Simulation summary

With vdW-DF-cx, we obtain for Hf2ZrTi3In2 (Fmmm) (remark: doubtful: it includes the strain energy of another functional's geometry) an enthalpy of mixing ΔH_mix from the P4/mmm end members HfTi₂In and HfZr₂In of 14.20 meV atom⁻¹.